{"formula": "L12 Pt3Pb", "sg": "Pm-3m, #221", "case": "(221) surface", "xc": "r²SCAN", "surface energy [J/m^2]": 1.13}
{"formula": "InGaBi2", "sg": "I-42d", "xc": "r2SCAN+rVV10", "mean atomic volume [Å^3/atom]": 34.5}
{"formula": "clinopyroxene MgGeO3", "sg": "C2/c", "xc": "r²SCAN", "enthalpy of formation [eV atom⁻¹]": -2.35, "experiment": "MgGeO3 (phase not stated): formation enthalpy -2.5046 eV/atom (298 K)"}
{"formula": "chalcopyrite CuGaTe2", "case": "(110) surface", "xc": "the study of adsorption in HSE06 (starting from r2SCAN+rVV10's structures)", "oxygen adsorption energy calculated with the HSE06 hybrid functional [eV]": 1.68, "sulfur adsorption energy calculated with the HSE06 hybrid functional [eV]": 0.40, "ΔΔE_ads(O − S) from HSE06 hybrid DFT [eV]": 1.29}
{"formula": "LaPt5Ge3", "sg": "Cmcm", "xc": "PBEsol", "mean atomic volume [Å^3/atom]": 18.1}
{"formula": "wurtz-stannite Ag2HgGeS4", "case": "neutral vacant sulfur site (Va(S))", "xc": "HSE06", "vacancy-induced Δμ_tot [μ_B]": 0.00}
{"formula": "Pd5Se2", "sg": "C2/c, #15", "case": "(100) surface", "xc": "r²SCAN", "surface energy [J/m^2]": 0.64}
{"formula": "pyrochlore Gd2Mo2O7", "case": "element: O", "xc": "the filling of voids (a learned potential's choice of filling)", "incorporated O content x (atoms/f.u.)": 0.5}